Simulation summary

amorphous InGaZnO4 generated with a cooling rate of 3 K/ps, O atom (neighbours Ga at 1.95 Å (which has 5 O), Zn at 2.00 Å (5 O), In at 2.15 Å (5 O), In at 2.37 Å (6 O)), quenched sample no. 1, free of defects, convolved with a 1 eV broadening function, energies calibrated on the observed peak of ZnO / r²SCAN with half a core hole (remark: such values missed their lab check; a learned potential made the glass) / leading-edge position of the O K-edge XAS at σ_abs = 0.25 Mb 531.78 eV / spectral centroid E_c of the oxygen K-edge absorption in the range 528 to 548 eV 538.85 eV / photon energy of the 1st of 2 absorption maxima at the oxygen K edge 534.6 eV / O K-edge XAS peak position (peak 2 of 2) 539.2 eV
AlN (P6_3mc), (0001) I1 intrinsic stacking fault, ε_∥ = −2% (biaxial, in-plane, tension positive) / PBEsol on r²SCAN geometries / electron potential-energy step across the fault, towards the cation face -0.220 eV
clean CoSi2(111) surface with Si–Co–Si trilayer termination, surface Co atom (bonded to H and 7 Si; 0.6 Å below the adsorbate-free surface's top heavy atom) beside reacted HBr (split into Br (on Co and Si) and H (on Co)), coverage 0.91 × 10¹⁴ cm⁻² / PBEsol ΔSCF on r²SCAN+rVV10 geometries (remark: its lab check passed, but had no case like this; other products may be lower) / Co 2p3/2 CLS relative to the substrate component -0.01 eV
second transition state in the aqueous cleavage of the Ge-H bond of Ge(SiH3)F2-H (a cluster model of SiGe) by F⁻, 3 further explicit waters, etchant at 1 mol/L, associative path; at this point: Ge-O forms, Ge-H breaks and 3 H transfers / ωB97M-V/SMD//B3LYP-D4 / Wiberg index of the scissile Ge–H bond to the leaving group 0.43 / intrinsic atomic orbital partial charge on the central germanium atom 1.30 e / IAO partial charge of the leaving hydrogen atom -0.27 e / Wiberg bond order (WBO) of the forming germanium–oxygen bond 0.59
dissociative attachment of an electron to the isolated 1:1 tetrahydrofuran adduct of SiH2 to give the SiH2⁻ anion and free THF, thf: tetrahydrofuran / CCSD(T)//ωB97X-D3(BJ) (remark: not checked against measurements) / thermochemical onset at 0 K -0.14 eV
Rh_3 cluster on graphene, no reaction with the surface / r²SCAN+rVV10 (remark: this method missed its lab check) / energy of the heaped or upright form less the flat-lying form 0.12 eV
Ni substituting for Al at the NiAl(110)/Si-terminated 3C-SiC(111) coincidence interface, interface area per antisite atom 1.16 nm², commensurate at 10:14 surface cells, 10.9° twist, SiC strains 1.4% / -0.6% / DFT (PBEsol) (remark: the same calculation in r2SCAN missed its lab check; an idealized interface, with no sites tried inside the SiC; includes a transfer of charge that parted faces wouldn't have) / Rice–Wang ΔW_sep per antisite atom, antisite on the SiC fracture surface (negative = embrittling) 2.03 eV
the reaction Ni(PF3)4(g) + 2 SiH2I2(g) → NiSi2(s) + 4 PF3(g) + 4 HI(g) / CCSD(T) with measured sublimation enthalpies and rev-vdW-DF2's formation energy of the solid / heat of reaction at 298 K (ΔH) 2.82 eV
gas-phase reaction Mo(PhEt)2 → Mo(PhEt) + PhEt, PhEt: ethylbenzene / a collision-limit estimate on PBE0-D3(BJ) (remark: not checked against measurements) / upper-bound log10 k(p→∞) at 200 °C, with k in s⁻¹ -17.9 / upper-bound log10 k(p→∞) at 300 °C, with k in s⁻¹ -11.1 / upper-bound log10 k(p→∞) at 400 °C, with k in s⁻¹ -6.4
3C-SiC (F-43m), Ni_i center, Δμ_i = 0 for all elements, relative to the elemental phases / HSE06 hybrid DFT (remark: a lower state may be missing; a hybrid suits this metal reservoir poorly; not checked against measurements) / defect formation energy E^f for a mid-gap Fermi level 3.48 eV / equilibrium charge state for a mid-gap Fermi level 0.00 e / formation energy E_f of the defect with charge +1 for a Fermi level at the top of the valence band 2.82 eV / formation energy E_f of the defect with charge 0 for a Fermi level at the top of the valence band 3.48 eV
m-HfO2, Si_Hf center, most stable configuration of each charge state / HSE06 hybrid DFT (remark: the supercell may bias an open shell's anisotropy; not checked against measurements) / dE_f/dε_∥ ((001) biaxial strain, tension positive, charge state -1, E_F = E_VBM) -40 meV/% / rate of change of formation energy with axial tensile strain, stress applied along [100] only, charge -1, electron chemical potential at the valence band maximum -75 meV/%
loss of H⁺ from [WO2(OH)(H2O)3]⁺ to give [WO2(OH)2(H2O)2] in water / r²SCAN-D4/SMD//B3LYP-D4 with 12 explicit outer waters (remark: the same calculation in ωB97M-V/SMD missed its lab check; the method's mean absolute error on like measurements is 2.6 log units) / pK_a at 25 °C 0.6